Y3ZrH8 [Pm-3m] by DFT-r2SCAN -> density 4.61 g/cm³, energy above competing phases 0 meV/atom, cohesive energy 3.82 eV/atom, states at Fermi level 0.20 per eV per atom
MoSi2As4 [P63/mmc] by r2SCAN+rVV10 -> density 5.11 g/cm³, energy above competing phases 51 meV/atom, cohesive energy 4.15 eV/atom
Co3Hf2Si [P63/mmc] by DFT-r2SCAN -> density 11.70 g/cm³, energy above competing phases 43 meV/atom, cohesive energy 5.80 eV/atom, states at Fermi level 0.74 per eV per atom
AgLaSb2O5 [P4/mbm] by r2SCAN+rVV10 -> density 7.09 g/cm³, energy above competing phases 295 meV/atom, cohesive energy 4.77 eV/atom
PtBa2SiO6 [P21] by DFT-r2SCAN -> density 5.62 g/cm³, energy above competing phases 121 meV/atom, cohesive energy 5.52 eV/atom
BiInNbTe5 [P21/m] by r2SCAN+rVV10 -> density 6.74 g/cm³, energy above competing phases 36 meV/atom, cohesive energy 3.44 eV/atom, states at Fermi level 0.07 per eV per atom
Mn7Se8 [P-4m2] by DFT-r2SCAN -> density 4.49 g/cm³, energy above competing phases 113 meV/atom, cohesive energy 3.63 eV/atom, states at Fermi level 0.43 per eV per atom
Co2Nb2BaAs4 [Pmna] by r2SCAN+rVV10 -> density 6.20 g/cm³, energy above competing phases 94 meV/atom, cohesive energy 4.85 eV/atom, states at Fermi level 0.31 per eV per atom
Zn3MgS4 [P-4m2] by DFT-r2SCAN -> density 3.56 g/cm³, cohesive energy 3.38 eV/atom
Hf3CrN5 [Cm] by DFT-r2SCAN -> density 10.00 g/cm³, energy above competing phases 45 meV/atom
VFe3N4 [P-43m] by DFT-PBEsol -> density 6.03 g/cm³, energy above competing phases 126 meV/atom, states at Fermi level 0.92 per eV per atom
Sc6CoCu5O13 [P3m1] by r2SCAN+U -> density 4.57 g/cm³, energy above competing phases 47 meV/atom
bromine [Cmcm], non-spin-polarized by r2SCAN+rVV10 -> density 4.28 g/cm³, cohesive energy 1.49 eV/atom; vs expt.: Br (solid, Cmce): density 3.937 g/cm³ (265.9 K, solid at melting point); Br2 (solid, Cmce): cohesive energy 1.21 eV per atom (heat of atomization at melting point)
TiO2 [C2] by DFT-r2SCAN -> density 3.13 g/cm³, energy above competing phases 101 meV/atom, cohesive energy 6.68 eV/atom; vs expt.: TiO2 (phase not stated): cohesive energy 6.59 eV per atom (atomization enthalpy at 298 K, from measured heats, thermochemical cycle); TiO2 (rutile, P42/mnm): density 4.26 g/cm³ (specific gravity)
manganese disulfide [I-42d] by r2SCAN+rVV10 -> density 3.10 g/cm³, energy above competing phases 409 meV/atom, cohesive energy 3.60 eV/atom, states at Fermi level 0.39 per eV per atom; vs expt.: MnS2 (cubic, Pa-3): density 3.463 g/cm³
ScFeCuO4 [P2/m] by r2SCAN+U -> density 4.79 g/cm³, energy above competing phases 61 meV/atom
CrLiN2 [I-42d] by DFT-r2SCAN -> density 3.28 g/cm³, energy above competing phases 135 meV/atom
MnTiGe [P-62m] by DFT-r2SCAN -> density 6.37 g/cm³, energy above competing phases -95 meV/atom, cohesive energy 4.51 eV/atom, states at Fermi level 0.36 per eV per atom
Co3Si [I-4] by DFT-r2SCAN -> density 7.77 g/cm³, energy above competing phases 77 meV/atom, cohesive energy 4.87 eV/atom, states at Fermi level 0.39 per eV per atom
Ni2MgH3 [I4/mmm] by DFT-r2SCAN -> density 5.18 g/cm³, energy above competing phases 11 meV/atom, cohesive energy 3.19 eV/atom, states at Fermi level 0.18 per eV per atom
CuSn2O3 [P21], no spin by r2SCAN+rVV10 -> density 7.25 g/cm³, cohesive energy 4.67 eV/atom, states at Fermi level 0.071 per eV per atom
Cs2VO(SO4)2 [Cc] by r2SCAN+U+rVV10 -> density 3.82 g/cm³, energy above competing phases 18 meV/atom
WAlO5 [Pmm2] by r2SCAN+rVV10 -> density 5.76 g/cm³, energy above competing phases 159 meV/atom, cohesive energy 6.15 eV/atom
SnAl2ZnO6 [R3] by r2SCAN+rVV10 -> density 5.66 g/cm³, energy above competing phases 103 meV/atom, cohesive energy 5.52 eV/atom